Computed values

rev-vdW-DF2 predicts that the band of the bend of OH bonded to Hf and Mo (mixed with the Hf-O stretch of OH bonded to Hf and Mo; the lower in wavenumber of 2 such; one mode per cell) at the reacting site after the step O-MoF5* + H2O → O-MoF4(OH)* + HF (earlier: MoF6 binds at O-H and loses F as HF) on HfO₂(1̄11) (monoclinic, hydroxylated, terminal OH 2.3/nm², bridging OH 2.3/nm²) (1.3 nm² per periodic cell) (remark: such values missed their lab check in r2SCAN+rVV10; other bonds also changed, which the equation doesn't show; the product may have lower forms; less sure, as it couples to atoms that were held) has a harmonic frequency of 409 cm-1.
optB88-vdW//rev-vdW-DF2 gives the reaction TaH2(NH2)Cp2* → TaH(NH2)Cp2* + H* on N-terminated ε-TaN(10-11) (remark: the same calculation in rev-vdW-DF2 missed its lab check; an H atom lies under the surface at this top, so a lower path may exist) an activation barrier relative to the adsorbed reactant of 0.74 eV.
hybrid DFT (HSE06) gives the Al_Zr-Si_Hf associate in hafnium zirconium oxide (HfZrO₄) (#7) (polar orthorhombic phase, Hf and Zr in alternate (001) planes, charge 0, spin 1/2, about C1 symmetry, nucleus: Zr with 7 O at 2.03 to 2.33 Å, 3.58 Å from the atom with the most spin) (remark: a lower, rearranged state exists; the isotropic part is numerically unsure by about 3 MHz; the isotropic part lacks core polarization) a ⁹¹Zr isotropic hyperfine coupling constant of 2.82 MHz.
PBEsol + Kubo-Greenwood predicts that randomly distributed substitutional Cl on Si sites in orthorhombic rhodium silicide (RhSi) (#62) (Si-site fraction 12%, overall site fraction 6.0/100, no phonons, direction-averaged) (remark: the host has few or slow carriers, so it may be off severalfold; a cell changed shape, which a film might not allow) has a ρ_res of 257 μΩ·cm and a residual resistivity per unit defect concentration of 43 μΩ cm per % of sites.
r2SCAN+rVV10 predicts that C₂H₆ adsorbed on fluorinated anatase TiO₂(101), with 5.2 terminal F and 5.2 bridging F per nm² (0.86 intact molecules per nm²) has a shortest nonbonded H···Ti distance between adsorbate H and surface Ti of 3.47 Å, a largest change in C-H bond length on adsorption of 0.001 Å and a largest C-C bond length change upon adsorption of 0.000 Å.
r2SCAN molecular dynamics predicts that the recoil ejection of Cu from the surface of Cl/Cu(100) at a coverage of 7.9 atoms/nm² (kick along the outward normal to the Cu atom, which has 8 Cu-Cu and 2 Cu-Cl bonds to the surface and lies 1.66 Å below the highest atom, 1.01 nm² cell at 0 K, one trajectory after a recoil of 6.237 eV, the departing fragment being the kicked atoms with any ligands that hung on them, less any that have broken away) has a surface-normal kinetic energy of the escaping fragment at 107.72 fs of 1.61 eV, a surface-normal kinetic energy of the escaping fragment at 136.91 fs of 0.87 eV, a surface-normal kinetic energy of the escaping fragment at 163.32 fs of 1.60 eV and a surface-normal kinetic energy of the escaping fragment at 189.18 fs of 0.76 eV.
r2SCAN+rVV10 predicts that the reaction Ge-S + NH3 → Ge-NH2 + H-S of one molecule with one Ge-S bond in GeS₂ with an amorphous structure (activated complex for one scissile bond (2.14 Å, chosen for a low TS), attacked Ge center bound to 3 S, leaving-group S to 2 Ge at 100° to the scissile bond) (remark: a learned potential made the glass; the attacked bond doesn't fully break) has a partial-Hessian imaginary frequency (remaining host atoms fixed) of 859 cm-1, an internuclear distance r between the attacked germanium and the leaving sulfur of 2.34 Å, a distance between the attacked Ge and the N of the molecule of 1.88 Å, a distance between the N of the molecule and the transferred H of 1.60 Å and a r(leaving S···transferred H) of 1.51 Å.
harmonic transition-state theory on rev-vdW-DF2 gives AlH₃Cl(a) → AlH₂Cl(a) + H(a) on RuAl(110)-Al/Ru (remark: this method missed its lab check on barriers) a log₁₀(k_−1/s⁻¹), reverse step, per site with θ = 1 for each reacting adsorbate, T = 300 °C of 3.1.
r2SCAN on r2SCAN+rVV10 geometries gives a Ti atom (in Cl3Ti; bonded to 3 Cl, and to 2 Ge and 2 Si of the surface) of reacted TiCl4 (split into Cl3Ti (on Ge and Si) and Cl (on Si)) on bare Si0.5Ge0.5(100), with buckled dimers (p(2×2)) (coverage 0.82 per nm²) (remark: one random arrangement of the alloy; other products may be lower; less sure, as electrons probably drifted into a level that the hole pulls down) a Bader charge of Ti with the core hole (hole charge included) of 1.30 e and a Bader electrons gained by the adsorbate upon core-hole creation (overestimates the charge transfer) of 1.04.
optB88-vdW//rev-vdW-DF2 gives the reaction Ir(C2H4)2(acac)* → Ir(C2H4)(acac)* + C2H4* on Ir(211) precovered with 7.7 CO per nm² (1.82 nm² cell, acac: acetylacetonate) (remark: the same calculation in rev-vdW-DF2 missed its lab check on clean surfaces' barriers; DFT didn't follow the whole path; the clean surface's value is doubtful; it binds differently on the clean surface) a ΔΔE_TS (covered − clean, each vs. gas phase) of 3.13 eV.
LAK ΔSCF on r2SCAN geometries gives a Ga atom (neighbours O at 1.83, 1.83, 1.87 and 1.90 Å; nearest metal Ga at 3.10 Å) in a-In–Ga–Zn–O with cation ratio In:Ga:Zn = 1:2:1 (non-defective cell, melt-quench realization 5) (remark: not checked against measurements; a learned potential made the glass) a Ga 2p core-level binding energy shift relative to the Ga average in the defect-free film of 0.20 eV.
r2SCAN on HSE06 geometries predicts that the C_O-Ca_Ga associate in beta-Ga₂O₃ (#12) (charge 0, spin 1/2, on the O site with 3 Ga at a mean 1.91 Å and the Ga site with 6 O at a mean 2.00 Å, about C1 symmetry, nucleus: Ca with 5 O at 2.16 to 2.34 Å and 1 C at 2.58 Å, part of the defect, 2.58 Å from the atom with the most spin) has a CQ(⁴³Ca) of -5.41 MHz and a net spin within the atom's Voronoi cell of 0.038 electrons.
r2SCAN+rVV10 predicts that a 6-layer stack of BN in Ab Bc Ca Bc Ab Bc stacking (sites lettered from the bottom, anions in capitals) has a lattice constant a (taken from the isolated layer and kept fixed) of 2.498 Å, an electrostatic potential jump from the vacuum below to the vacuum above of 114.6 mV and an out-of-plane 2D polarization (positive upward) of 1.015 pC/m.
PBE0-D3(BJ)/SMD//B3LYP-D4 predicts that Si-Si bond cleavage in Si(OH)₃-SiH(SiH₃)₂ (a cluster model of silicon) by HF in aqueous solution (extra explicit waters: 3, etchant: 1 M, mechanism: associative) (remark: this method missed its lab check) has a largest free energy barrier at 25 °C measured from the reactants or any preceding minimum of 60.7 kJ/mol and a log₁₀(k_TST/s⁻¹) per bond (25 °C, [etchant] = 1 M) of 2.2.
DFT (r2SCAN) gives Arᵢ in cubic titanium carbide (TiC) (#225) (most stable configuration, Ar on the site of a displaced C atom, 6 Ti and 4 C neighboring Ar, host C left off lattice positions) a lowest of the three local vibrational mode energies of Ar (host atoms fixed) of 33 meV, an Ar LVM energy (middle of 3 modes, fixed host) of 33 meV and a highest vibrational mode energy ħω of Ar (host atoms fixed) of 40 meV.
DFT (PBEsol) gives the Oᵢ-Vac_Al associate in cubic Pd-Al compound PdAl (#198) (remark: not checked against measurements; a lower pair with a displaced host atom isn't counted; only metastable, as the same atoms are lower as a pair) a defect formation energy relative to the lowest-energy O site at the Pd-rich limit where a native defect becomes spontaneous of 0.70 eV, a defect formation energy relative to the lowest-energy O site at the Al-rich limit where a native defect becomes spontaneous of 3.19 eV and a formation energy above that of the most favorable O site, for chemical potentials at the middle of their allowed range of 1.59 eV.
r2SCAN+rVV10 gives the reaction SnCl2(g) + H* → SnHCl2* (insertion in a surface bond) at a surface Si atom on H-covered Si(111) (1.15 nm² cell) a ZPE(TS) − ZPE(adsorbed reactants) of -0.04 eV, a change in zero-point energy from the separated reactants to the transition state of -0.04 eV, a ZPE correction to E_ads (before reaction) of -0.01 eV and a zero-point energy correction to ΔE_rxn (separated reactants → product) of 0.00 eV.
B3LYP-D4/C-PCM with no outer waters gives [Mn(C₆H₅O₇)(OH)(H₂O)₄]2- in aqueous media (distorted octahedral, sextet, ligand bound by 1 carboxyl O, protonated at alcohol O; ligand, in any protonation state: citrate) a length of the O–H bond to the most positive H atom of 0.969 Å, a zero point energy EZP of 596.0 kJ/mol and a ligancy of Mn of 6.
RPBE//rev-vdW-DF2 predicts that CH₃N_ad → CH₂N_ad + H_ad on the (010) facet of ScSi terminated by both Sc and Si (axis lengths c < a < b) has an activation barrier relative to the adsorbed reactant of 0.65 eV.
DFT (r2SCAN) predicts that an O atom (bonded to 3 In; 2.70 Å from the defect) at interstitial H (charge +1; as a hydroxyl; nearest metals In at 2.6 Å, In at 2.7 Å, In at 2.7 Å, In at 2.8 Å and In at 2.8 Å) in amorphous In-Zn oxide (In:Zn = 5:1) (remark: not checked against measurements; a learned potential made the glass; without the cell's charged background, about 0.2 eV higher per unit of positive charge; with the core hole its sign may differ) has an O 1s XPS binding energy shift (initial-state approximation) referenced to the mean of all O sites in the defect-free film of -0.42 eV and a ΔEB(O 1s, initial state) with respect to the same site in the defect-free cell of 0.07 eV.
DFT (r2SCAN) predicts that Al replacing W at the coincidence heterointerface of the tetragonal polymorph of WSi₂, (110) face, and the Ta-terminated (0001) face of WC-prototype TaN (substituting at the most open W lattice site, areal density one solute per 0.71 nm², 4:9 cell matching, rotation angle 0.2°, TaN in-plane strains of 3.1% and 2.3%) (remark: not checked against measurements; an idealized interface, with no sites tried inside the TaN) has a solute segregation energy, referenced to a substitutional site in bulk WSi₂ (negative values favour segregation) of -2.12 eV.
optB86b-vdW on r2SCAN geometries gives Mo_Al in hexagonal vanadium aluminum carbide (V₂AlC) (#194) (remark: not checked against measurements) a Mo impurity formation energy, referenced to bulk Mo and bulk Al of 1.13 eV.
LAK on r2SCAN geometries gives an O atom (bonded to 3 Ga at 1.83 to 1.94 Å) in amorphous In-Ga-Zn oxide (In:Ga:Zn = 1:4:1) (defect-free, quenched sample 6) (remark: such values missed their lab check; a learned potential made the glass) an oxygen-17 quadrupolar coupling C_Q of 5.31 MHz.
RPBE//r2SCAN+rVV10 predicts that the reaction Mg(acnac)2* → Mg vacancy + Mg(acnac)2(g) (acnac = 4-iminopent-2-en-2-olate) at a top Mg atom (originally bonded to 5 Cl) on MgCl₂(101̄4) surface (1.56 nm² slab cell) (remark: not checked against measurements) has an E_des(etch product) of 0.17 eV.